Computed values

* gaseous InCl2(iPr-amd), name: dichloro(N,N'-diisopropylacetamidinato)indium: binary-encounter-Bethe (BEB) theory on G0W0 levels//ωB97X-D3(BJ) (remark: not checked against measurements) electron collisional ionisation rate coefficient in a Maxwellian plasma with kT_e = 2 eV 8.3e-16 m³/s, electron collisional ionisation rate coefficient in a Maxwellian plasma with kT_e = 3 eV 7e-15 m³/s, electron collisional ionisation rate coefficient in a Maxwellian plasma with kT_e = 5 eV 4.7e-14 m³/s, electron collisional ionisation rate coefficient in a Maxwellian plasma with kT_e = 10 eV 2.5e-13 m³/s
* gaseous As(O)H2, name: dihydridooxoarsenic: binary-encounter-Bethe (BEB) theory on G0W0 levels//ωB97X-D3(BJ) (remark: not checked against measurements) electron collisional ionisation rate coefficient in a Maxwellian plasma with kT_e = 2 eV 1.4e-16 m³/s, electron collisional ionisation rate coefficient in a Maxwellian plasma with kT_e = 3 eV 1.2e-15 m³/s, electron collisional ionisation rate coefficient in a Maxwellian plasma with kT_e = 5 eV 8.2e-15 m³/s, electron collisional ionisation rate coefficient in a Maxwellian plasma with kT_e = 10 eV 4.3e-14 m³/s
* gaseous SbF3, name: antimony trifluoride: binary-encounter-Bethe (BEB) theory on G0W0 levels//ωB97X-D3(BJ) (remark: not checked against measurements) electron collisional ionisation rate coefficient in a Maxwellian plasma with kT_e = 2 eV 3.4e-17 m³/s, electron collisional ionisation rate coefficient in a Maxwellian plasma with kT_e = 3 eV 4.7e-16 m³/s, electron collisional ionisation rate coefficient in a Maxwellian plasma with kT_e = 5 eV 4.7e-15 m³/s, electron collisional ionisation rate coefficient in a Maxwellian plasma with kT_e = 10 eV 3.4e-14 m³/s
* gaseous NiBr, name: nickel monobromide: binary-encounter-Bethe (BEB) theory on G0W0 levels//ωB97X-D3(BJ) (remark: not checked against measurements) electron collisional ionisation rate coefficient in a Maxwellian plasma with kT_e = 2 eV 3.5e-16 m³/s, electron collisional ionisation rate coefficient in a Maxwellian plasma with kT_e = 3 eV 2.4e-15 m³/s, electron collisional ionisation rate coefficient in a Maxwellian plasma with kT_e = 5 eV 1.3e-14 m³/s, electron collisional ionisation rate coefficient in a Maxwellian plasma with kT_e = 10 eV 5.7e-14 m³/s
* gaseous Mg(OH)(dmap), name: (1-dimethylamino-2-propoxo)(hydroxo)magnesium: binary-encounter-Bethe (BEB) theory on Hartree-Fock orbitals with an ωB97M-V threshold (remark: not checked against measurements) electron collisional ionisation rate coefficient in a Maxwellian plasma with kT_e = 2 eV 3.9e-16 m³/s, electron collisional ionisation rate coefficient in a Maxwellian plasma with kT_e = 3 eV 3.2e-15 m³/s, electron collisional ionisation rate coefficient in a Maxwellian plasma with kT_e = 5 eV 2.2e-14 m³/s, electron collisional ionisation rate coefficient in a Maxwellian plasma with kT_e = 10 eV 1.3e-13 m³/s
* gaseous IrCp(N2), name: (cyclopentadienyl)(dinitrogen)iridium: binary-encounter-Bethe (BEB) theory on G0W0 levels//ωB97X-D3(BJ) (remark: not checked against measurements) electron collisional ionisation rate coefficient in a Maxwellian plasma with kT_e = 2 eV 1.9e-15 m³/s, electron collisional ionisation rate coefficient in a Maxwellian plasma with kT_e = 3 eV 9.9e-15 m³/s, electron collisional ionisation rate coefficient in a Maxwellian plasma with kT_e = 5 eV 4.6e-14 m³/s, electron collisional ionisation rate coefficient in a Maxwellian plasma with kT_e = 10 eV 1.9e-13 m³/s
* gaseous Cu(NHMe), name: (methylamido)copper: binary-encounter-Bethe (BEB) theory on G0W0 levels//ωB97X-D3(BJ) (remark: not checked against measurements) electron collisional ionisation rate coefficient in a Maxwellian plasma with kT_e = 2 eV 5.6e-16 m³/s, electron collisional ionisation rate coefficient in a Maxwellian plasma with kT_e = 3 eV 3.3e-15 m³/s, electron collisional ionisation rate coefficient in a Maxwellian plasma with kT_e = 5 eV 1.7e-14 m³/s, electron collisional ionisation rate coefficient in a Maxwellian plasma with kT_e = 10 eV 7.4e-14 m³/s
* gaseous SnCp2, name: bis(cyclopentadienyl)tin: binary-encounter-Bethe (BEB) theory on G0W0 levels//ωB97X-D3(BJ) (remark: not checked against measurements) electron collisional ionisation rate coefficient in a Maxwellian plasma with kT_e = 2 eV 1.8e-15 m³/s, electron collisional ionisation rate coefficient in a Maxwellian plasma with kT_e = 3 eV 1.1e-14 m³/s, electron collisional ionisation rate coefficient in a Maxwellian plasma with kT_e = 5 eV 5.5e-14 m³/s, electron collisional ionisation rate coefficient in a Maxwellian plasma with kT_e = 10 eV 2.4e-13 m³/s
* gaseous Se(NEtMe)2, name: bis(ethylmethylamido)selenium: binary-encounter-Bethe (BEB) theory on G0W0 levels//ωB97X-D3(BJ) (remark: not checked against measurements) electron collisional ionisation rate coefficient in a Maxwellian plasma with kT_e = 2 eV 1.1e-15 m³/s, electron collisional ionisation rate coefficient in a Maxwellian plasma with kT_e = 3 eV 7.3e-15 m³/s, electron collisional ionisation rate coefficient in a Maxwellian plasma with kT_e = 5 eV 4.2e-14 m³/s, electron collisional ionisation rate coefficient in a Maxwellian plasma with kT_e = 10 eV 2e-13 m³/s
* gaseous TiCl3(NH3), name: amminetrichlorotitanium: binary-encounter-Bethe (BEB) theory on G0W0 levels//ωB97X-D3(BJ) (remark: not checked against measurements) electron collisional ionisation rate coefficient in a Maxwellian plasma with kT_e = 2 eV 4.4e-16 m³/s, electron collisional ionisation rate coefficient in a Maxwellian plasma with kT_e = 3 eV 3.8e-15 m³/s, electron collisional ionisation rate coefficient in a Maxwellian plasma with kT_e = 5 eV 2.5e-14 m³/s, electron collisional ionisation rate coefficient in a Maxwellian plasma with kT_e = 10 eV 1.3e-13 m³/s
* gaseous HfF(OH)2, name: fluorodihydroxohafnium: binary-encounter-Bethe (BEB) theory on G0W0 levels//ωB97X-D3(BJ) (remark: not checked against measurements) electron collisional ionisation rate coefficient in a Maxwellian plasma with kT_e = 2 eV 6.4e-16 m³/s, electron collisional ionisation rate coefficient in a Maxwellian plasma with kT_e = 3 eV 3.3e-15 m³/s, electron collisional ionisation rate coefficient in a Maxwellian plasma with kT_e = 5 eV 1.6e-14 m³/s, electron collisional ionisation rate coefficient in a Maxwellian plasma with kT_e = 10 eV 7.1e-14 m³/s
* gaseous RuCl2(OH), name: dichloro(hydroxo)ruthenium: binary-encounter-Bethe (BEB) theory on G0W0 levels//ωB97X-D3(BJ) (remark: not checked against measurements; a ground state's spin is unsure) electron collisional ionisation rate coefficient in a Maxwellian plasma with kT_e = 2 eV 3.2e-16 m³/s, electron collisional ionisation rate coefficient in a Maxwellian plasma with kT_e = 3 eV 2.8e-15 m³/s, electron collisional ionisation rate coefficient in a Maxwellian plasma with kT_e = 5 eV 1.9e-14 m³/s, electron collisional ionisation rate coefficient in a Maxwellian plasma with kT_e = 10 eV 1e-13 m³/s
* gaseous Mo(dmae)2, name: bis(2-dimethylaminoethoxo)molybdenum: binary-encounter-Bethe (BEB) theory on G0W0 levels//ωB97X-D3(BJ) (remark: not checked against measurements; a ground state's spin is unsure) electron collisional ionisation rate coefficient in a Maxwellian plasma with kT_e = 2 eV 3.2e-15 m³/s, electron collisional ionisation rate coefficient in a Maxwellian plasma with kT_e = 3 eV 1.6e-14 m³/s, electron collisional ionisation rate coefficient in a Maxwellian plasma with kT_e = 5 eV 7.3e-14 m³/s, electron collisional ionisation rate coefficient in a Maxwellian plasma with kT_e = 10 eV 3.1e-13 m³/s
* gaseous SbMe2(NEt2), name: (diethylamido)dimethylantimony: binary-encounter-Bethe (BEB) theory on G0W0 levels//ωB97X-D3(BJ) (remark: not checked against measurements) electron collisional ionisation rate coefficient in a Maxwellian plasma with kT_e = 2 eV 1e-15 m³/s, electron collisional ionisation rate coefficient in a Maxwellian plasma with kT_e = 3 eV 6.9e-15 m³/s, electron collisional ionisation rate coefficient in a Maxwellian plasma with kT_e = 5 eV 4e-14 m³/s, electron collisional ionisation rate coefficient in a Maxwellian plasma with kT_e = 10 eV 1.9e-13 m³/s
* gaseous BCl(NEtMe), name: chloro(ethylmethylamido)boron: binary-encounter-Bethe (BEB) theory on G0W0 levels//ωB97X-D3(BJ) (remark: not checked against measurements) electron collisional ionisation rate coefficient in a Maxwellian plasma with kT_e = 2 eV 4.7e-16 m³/s, electron collisional ionisation rate coefficient in a Maxwellian plasma with kT_e = 3 eV 3.4e-15 m³/s, electron collisional ionisation rate coefficient in a Maxwellian plasma with kT_e = 5 eV 2.2e-14 m³/s, electron collisional ionisation rate coefficient in a Maxwellian plasma with kT_e = 10 eV 1.1e-13 m³/s
* gaseous SiH2(OMe), name: dihydrido(methoxo)silicon: binary-encounter-Bethe (BEB) theory on G0W0 levels//ωB97X-D3(BJ) (remark: not checked against measurements) electron collisional ionisation rate coefficient in a Maxwellian plasma with kT_e = 2 eV 3.1e-16 m³/s, electron collisional ionisation rate coefficient in a Maxwellian plasma with kT_e = 3 eV 2.1e-15 m³/s, electron collisional ionisation rate coefficient in a Maxwellian plasma with kT_e = 5 eV 1.3e-14 m³/s, electron collisional ionisation rate coefficient in a Maxwellian plasma with kT_e = 10 eV 6.3e-14 m³/s